First-principles data

At the vdW-DF level, a neutral Mg interstitial in Mg3MoO6 in R-3 (40-atom simulation cell) (remark: doubtful: a missing or small moment may come from starting with too little spin, or none) shows a net spin magnetic moment per cell of 0.000 μ_B and a maximum atom-resolved spin moment of 0.000 μ_B. At the PBEsol level, Y incorporated on the Mg sublattice in chalcopyrite MgSiAs2 (1/16 substitution) (remark: doubtful) shows a net spin magnetic moment per cell of 0.495 μ_B and a maximum atom-resolved spin moment of 0.095 μ_B. At the rVV10 level, a neutral Te vacancy (site 1 of 4) in WMo3S4Te4 in Cm (24-atom cell) (remark: doubtful) shows a net spin magnetic moment per cell of 0.124 μ_B and a maximum atom-resolved spin moment of 0.051 μ_B. According to r2SCAN, P substituting for Te in Ag2HgGeS3Te in Cm (1 in 4) (remark: doubtful: the moment doesn't fit the electron count, so bands are partly filled on this k-mesh) has a net spin magnetic moment per cell of 0.886 μ_B and a maximum atom-resolved spin moment of 0.186 μ_B. According to r2SCAN+D4, a neutral N-site vacancy (site 2 of 2) in Al6N5P in P31m (36-atom simulation cell) has a net spin magnetic moment per cell of 1 μ_B and a maximum atom-resolved spin moment of 0.112 μ_B. At the r2SCAN+rVV10 level, Fe incorporated on the Co sublattice in CoCuO3 in R-3 (1/8 substitution) (remark: doubtful: the cells may be in different spin or electronic states, so their differences needn't come from the stated change) shows a net spin magnetic moment per cell of 17 μ_B. At the PBEsol+U level, Rh incorporated on the vanadium sublattice in α-V2O5 (1/8 substitution) shows a net spin magnetic moment per cell of 2 μ_B and a maximum atom-resolved spin moment of 0.952 μ_B. According to HSE06+D3(BJ), As incorporated on the Se sublattice (site 2 of 3) in V2Sn2S5Se3 in Pm (1/6 substitution) has a net spin magnetic moment per cell of 5.1 μ_B and a maximum atom-resolved spin moment of 1.496 μ_B. According to r2SCAN+D4, H incorporated on the O sublattice (site 1 of 2) in NaBaBO3 in C2/m (1/24 substitution) has a net spin magnetic moment per cell of 1 μ_B and a maximum atom-resolved spin moment of 0.073 μ_B. According to r2SCAN+D3(BJ)-ATM, Rh incorporated on the Sr sublattice in tetragonal SrTiO3 in I4/mcm (1/8 substitution) has a net spin magnetic moment per cell of 3 μ_B and a maximum atom-resolved spin moment of 2.276 μ_B. At the LDA level, a neutral Al-on-P antisite in SrAl2P2 in P63/mmc (40-atom cell) (remark: doubtful: the moment doesn't fit the electron count, so bands are partly filled on this k-mesh) shows a net spin magnetic moment per cell of 1.054 μ_B and a maximum atom-resolved spin moment of 0.079 μ_B. At the r2SCAN+rVV10 level, a neutral Nb-site vacancy in Mg4AlNbO8 in F-43m (56-atom simulation cell) shows a net spin magnetic moment per cell of 5 μ_B and a maximum atom-resolved spin moment of 0.810 μ_B.